* BaPdCuGa (space group R3m), -1.5% biaxial strain in the (0001) plane: HSE06 hybrid DFT (remark: doubtful) energy relative to the unstrained structure 5.559 meV/atom
* Li3BrICl (space group #9), -1.5% biaxial strain in the (100) plane: r2SCAN meta-GGA energy relative to the unstrained structure 1.438 meV/atom, ⟨σ∥⟩ (tension positive) -0.610 GPa
* Cu2ZnZrSe4 (space group #121), +3% shear strain between [001] and [100]: MACE-MPA-0 (machine-learned potential) energy relative to the unstrained structure 0.583 meV/atom, shear component of the stress tensor 0.269 GPa
* PbSn5Se6 (space group C2/m), +3.6% shear strain between [001] and [010]: HSE06 hybrid DFT energy relative to the unstrained structure 3.710 meV/atom, shear component of the stress tensor 1.203 GPa
* SrIrGe2 (space group #166), +2.25% biaxial strain in the (0001) plane: PET-OMAD-S (machine-learned potential) energy relative to the unstrained structure 14.58 meV/atom, ⟨σ∥⟩ (tension positive) 4.941 GPa
* Sc2O2Se (space group #164), -2% uniaxial strain along [0001]: SevenNet-l3i5 (machine-learned potential) energy relative to the unstrained structure 2.596 meV/atom, applied uniaxial stress (σ > 0 for tension) -2.773 GPa
* NiAs-type niobium monosulfide (space group #194), +1.5% biaxial strain in the (10-10) plane: MACE-MPA-0 (machine-learned potential) energy relative to the unstrained structure 6.626 meV/atom, ⟨σ∥⟩ (tension positive) 4.533 GPa
* HfSc3Ta4Ga4 (space group #107), -4.5% uniaxial strain along [100], other dimensions held: SevenNet-0 (machine-learned potential) energy relative to the unstrained structure 13.04 meV/atom, applied uniaxial stress (σ > 0 for tension) -5.438 GPa
* Sr2H4SeS3 (space group Cm), -3% uniaxial strain along [001]: PET-OMat-S+D3(BJ) (machine-learned potential) energy relative to the unstrained structure 0.980 meV/atom, applied uniaxial stress (σ > 0 for tension) -0.459 GPa
* BiSbSeTe2 (space group #10), +1.5% uniaxial strain along [010], other dimensions held: r²SCAN+rVV10 energy relative to the unstrained structure 1.742 meV/atom, applied uniaxial stress (σ > 0 for tension) 1.143 GPa
* ZnSnP2 (zinc tin phosphide) (space group #115), +1.6% biaxial strain in the (001) plane, other dimensions held: r2SCAN meta-GGA energy relative to the unstrained structure 5.823 meV/atom, ⟨σ∥⟩ (tension positive) 2.587 GPa
* TiCoSi (space group #189), +2.4% uniaxial strain along [11-20]: PET-MAD-S 1.6 (machine-learned potential) energy relative to the unstrained structure 4.478 meV/atom, applied uniaxial stress (σ > 0 for tension) 4.702 GPa
* Mg2CdZnO4 (space group #115), -0.5% uniaxial strain along [001]: BLYP energy relative to the unstrained structure 0.075 meV/atom, applied uniaxial stress (σ > 0 for tension) -0.275 GPa
* Ca3PBr3 (space group #221), -1% uniaxial strain along [001]: PET-OMat-S (machine-learned potential) energy relative to the unstrained structure 0.775 meV/atom, applied uniaxial stress (σ > 0 for tension) -0.858 GPa
* AlGaSnI6 (space group #146), -0.5% uniaxial strain along [1-100]: rVV10 energy relative to the unstrained structure 0.061 meV/atom, applied uniaxial stress (σ > 0 for tension) -0.097 GPa
* YCu4Zn2 (space group #139), +2.25% biaxial strain in the (001) plane, other dimensions held: r2SCAN meta-GGA (remark: doubtful: two programs disagree under PBEsol) energy relative to the unstrained structure 11.63 meV/atom
* ordered Ga0.5Al0.5N (space group #160), +1% biaxial strain in the (0001) plane: SCAN energy relative to the unstrained structure 3.287 meV/atom, ⟨σ∥⟩ (tension positive) 4.857 GPa
* Cs2PoBrCl5 (space group #107), +3% biaxial strain in the (100) plane: r²SCAN+D3(BJ)-ATM energy relative to the unstrained structure 4.490 meV/atom, ⟨σ∥⟩ (tension positive) 0.667 GPa
* InGa2TeSe2 (space group #156), +3.6% biaxial strain in the (0001) plane, other dimensions held: r²SCAN+D3(BJ) energy relative to the unstrained structure 21.90 meV/atom, ⟨σ∥⟩ (tension positive) 3.200 GPa
* 2H-tungsten disulfide, +1.2% shear strain between [0001] and [11-20]: DFT-LDA energy relative to the unstrained structure 0.184 meV/atom, shear component of the stress tensor 0.281 GPa
* Sn2Ge7Si3 (space group #156), +4.5% shear strain between [1-100] and [11-20]: r2SCAN meta-GGA energy relative to the unstrained structure 7.288 meV/atom, shear component of the stress tensor 2.220 GPa
* Ba4BiAsO8 (space group #65), +1.5% uniaxial strain along [100]: r2SCAN meta-GGA energy relative to the unstrained structure 1.491 meV/atom, applied uniaxial stress (σ > 0 for tension) 1.893 GPa
* Th2NAsO (space group P3m1), +1.5% biaxial strain in the (0001) plane, other dimensions held: SCAN+rVV10 energy relative to the unstrained structure 8.152 meV/atom, ⟨σ∥⟩ (tension positive) 4.441 GPa
* RbAsCl3F (space group #1), -4.5% biaxial strain in the (001) plane, other dimensions held: SevenNet-l3i5 (machine-learned potential) (remark: doubtful: it relaxed to a cell whose proportions differ from the given one's by over 8%) energy relative to the unstrained structure 9.360 meV/atom, ⟨σ∥⟩ (tension positive) -1.247 GPa
* tetragonal hafnium oxide, -1.5% biaxial strain in the (110) plane: r2SCAN meta-GGA energy relative to the unstrained structure 7.839 meV/atom, ⟨σ∥⟩ (tension positive) -7.455 GPa
* AlSb (space group F-43m), +1% biaxial strain in the (111) plane: r2SCAN meta-GGA energy relative to the unstrained structure 2.268 meV/atom, ⟨σ∥⟩ (tension positive) 1.206 GPa
* half-Heusler TiPdGe, +0.75% biaxial strain in the (110) plane: vdW-DF-C09 energy relative to the unstrained structure 1.178 meV/atom, ⟨σ∥⟩ (tension positive) 1.503 GPa
* ScGa2AlN4 (space group #38), +0.75% uniaxial strain along [100]: WC energy relative to the unstrained structure 0.466 meV/atom, applied uniaxial stress (σ > 0 for tension) 1.693 GPa
* LaFClI (space group #160), +1.5% biaxial strain in the (0001) plane: PBEsol+D3 energy relative to the unstrained structure 4.737 meV/atom, ⟨σ∥⟩ (tension positive) 1.928 GPa
* titanium dioxide(B), +1.5% uniaxial strain along [001], other dimensions held: DFT (PBEsol) energy relative to the unstrained structure 2.410 meV/atom, applied uniaxial stress (σ > 0 for tension) 4.238 GPa
* Ba2Cu2STeSe (space group Cm), -1% biaxial strain in the (001) plane: PET-MAD-S 1.6 (machine-learned potential) energy relative to the unstrained structure 1.072 meV/atom, ⟨σ∥⟩ (tension positive) -0.673 GPa
* RbLiGeF6 (space group #149), +2.4% shear strain between [0001] and [1-100]: DFT (PBEsol) energy relative to the unstrained structure 0.393 meV/atom, shear component of the stress tensor 0.336 GPa